La3NiGaS7 (P63) by r²SCAN → Pugh ratio (K/G) 2.10, longitudinal sound velocity 4.50 km s⁻¹, shear sound velocity 2.43 km s⁻¹, average elastic wave velocity vm 2.71 km s⁻¹, θ_Debye 285 K, κph,min 0.65 W/mK
Li2AgZnF6 (P1) by r²SCAN → density-of-states mass of conduction electrons 19 m_0, Nc at room temperature 2e+21 cm^-3, energy of the next same-spin conduction band above the lowest conduction band 3.42 eV, hole mass 7.0 m_0, mh* (DOS) 9.6 m_0, effective density of states for holes at room temperature 7.5e+20 cm^-3